Task: estimate the PET-OMat-S (machine-learned potential) result for MnCoNi4 (space group Pmm2) (under 10 GPa).
Answer: minimum optical phonon frequency ω_min at the Γ point (imaginary modes negative) 118.2 cm-1

Task: estimate the r2SCAN+D3(BJ) result for SnS2 (space group R-3m) (biaxially strained by -0.8% in the (0001) plane).
Answer: minimum optical phonon frequency ω_min at the Γ point (imaginary modes negative) 22.71 cm-1

Task: estimate the HSE06 result for TlGaS2 (space group I4/mcm).
Answer: minimum optical phonon frequency ω_min at the Γ point (imaginary modes negative) -67.84 cm-1

Task: estimate the HSE06 result for AlB2-type HfB2 (space group P6/mmm) (+3% uniaxial strain along [11-20]).
Answer: minimum optical phonon frequency ω_min at the Γ point (imaginary modes negative) 433.4 cm-1

Task: estimate the PET-MAD-S 1.6+D3(BJ) (machine-learned potential) result for Be3ZnS3Se (space group R3m).
Answer: minimum optical phonon frequency ω_min at the Γ point (imaginary modes negative) 70.72 cm-1, direction-averaged lattice contribution to the thermal conductivity at room temperature 28.37 W/(m K), in-plane (⊥ c) lattice thermal conductivity at room temperature 37.63 W/(m K), c-axis phonon thermal conductivity κph at room temperature 9.851 W/(m K) and directionally averaged lattice thermal conductivity at room temperature without isotope scattering 30.20 W/(m K)

Q: What does HSE06 give for NiAl4Sn (space group P4/mmm)?
A: The minimum optical phonon frequency ω_min at the Γ point (imaginary modes negative) is 108.0 cm-1.

Task: estimate the r2SCAN result for Ba3Lu4O9 (space group R3).
Answer: minimum optical phonon frequency ω_min at the Γ point (imaginary modes negative) 34.27 cm-1, ε∞ (isotropic average) 4.011, n_avg (long-wavelength limit, mean over directions) 2.003 and double refraction (ne − no) 0.035

Task: estimate the PBEsol result for SrHgSn (space group P63mc) (ε = +2% along [0001], all other strain components zero).
Answer: minimum optical phonon frequency ω_min at the Γ point (imaginary modes negative) 48.16 cm-1

Task: estimate the r2SCAN result for MgGaAsO (space group Pca21).
Answer: minimum optical phonon frequency ω_min at the Γ point (imaginary modes negative) 76.10 cm-1, ε∞ (isotropic average) 7.306 and n_avg (long-wavelength limit, mean over directions) 2.703

Q: What does PBEsol give for Rb2Li2MgZnSe4 (space group C222)?
A: The minimum optical phonon frequency ω_min at the Γ point (imaginary modes negative) is 56.56 cm-1, the ε∞ (isotropic average) is 4.758 and the n_avg (long-wavelength limit, mean over directions) is 2.181.

Q: What does PBEsol give for In3Ga2N4As (space group R3m) (+0.75% [0001] uniaxial strain)?
A: The minimum optical phonon frequency ω_min at the Γ point (imaginary modes negative) is 42.25 cm-1.

Task: estimate the r2SCAN+D3(BJ) result for SiO2 (space group Ibam) (under 6 GPa).
Answer: minimum optical phonon frequency ω_min at the Γ point (imaginary modes negative) 250.3 cm-1

Q: What does PET-OMAD-S (machine-learned potential) give for Sc4InN5 (space group Immm)?
A: The minimum optical phonon frequency ω_min at the Γ point (imaginary modes negative) is 122.7 cm-1.

Task: estimate the PBEsol result for Ba2F5 (space group Ibam).
Answer: minimum optical phonon frequency ω_min at the Γ point (imaginary modes negative) 73.41 cm-1

Task: estimate the r2SCAN result for KGe2H3O5 (space group P1).
Answer: minimum optical phonon frequency ω_min at the Γ point (imaginary modes negative) 52.58 cm-1, ε∞ (isotropic average) 2.677 and n_avg (long-wavelength limit, mean over directions) 1.636

Q: What does PBEsol give for CaSiTeO6 (space group P-6c2)?
A: The minimum optical phonon frequency ω_min at the Γ point (imaginary modes negative) is 61.42 cm-1, the ε∞ (isotropic average) is 3.489, the n_avg (long-wavelength limit, mean over directions) is 1.868 and the double refraction (ne − no) is -0.179.

Q: What does PET-OMAD-S (machine-learned potential) give for ordered Be2Si0.5Ge0.5 (space group R-3m)?
A: The minimum optical phonon frequency ω_min at the Γ point (imaginary modes negative) is -105.4 cm-1.

Task: estimate the BEEF-vdW result for LiCdPTe4 (space group I-4) (remark: doubtful: the result may have an error that comes from the set-up or the analysis).
Answer: minimum optical phonon frequency ω_min at the Γ point (imaginary modes negative) -41.95 cm-1

Task: estimate the r2SCAN+D3(BJ) result for AgCOBr (space group Pmn21).
Answer: minimum optical phonon frequency ω_min at the Γ point (imaginary modes negative) 33.20 cm-1

Q: What does MACE-MPA-0+D3(BJ) (machine-learned potential) give for PH4Br (space group P4/nmm) (+4.5% shear strain between [100] and [001])?
A: The minimum optical phonon frequency ω_min at the Γ point (imaginary modes negative) is 68.56 cm-1.

Task: estimate the PBEsol result for Sc5C3N (space group P63mc).
Answer: minimum optical phonon frequency ω_min at the Γ point (imaginary modes negative) 34.64 cm-1

Task: estimate the PBEsol result for Mg2CdZn2O5 (space group R-3m).
Answer: minimum optical phonon frequency ω_min at the Γ point (imaginary modes negative) 72.77 cm-1, ε∞ (isotropic average) 4.606, direction-averaged lattice contribution to the thermal conductivity at room temperature 5.984 W/(m K), in-plane (⊥ c) lattice thermal conductivity at room temperature 6.739 W/(m K), c-axis phonon thermal conductivity κph at room temperature 4.475 W/(m K) and directionally averaged lattice thermal conductivity at room temperature without isotope scattering 6.079 W/(m K)

Q: What does PBEsol+D3 give for SrMg2Bi2 (space group I4/mmm) (biaxially strained by -1% in the (001) plane)?
A: The minimum optical phonon frequency ω_min at the Γ point (imaginary modes negative) is 63.32 cm-1.

In experiments on SrSiO3 (monoclinic), the refractive index is 1.637 (at 589 nm, larger of two listed indices).
Q: What does PBEsol give for SrSiO3 (space group P212121)?
A: The minimum optical phonon frequency ω_min at the Γ point (imaginary modes negative) is 54.62 cm-1, the ε∞ (isotropic average) is 2.955 and the n_avg (long-wavelength limit, mean over directions) is 1.719.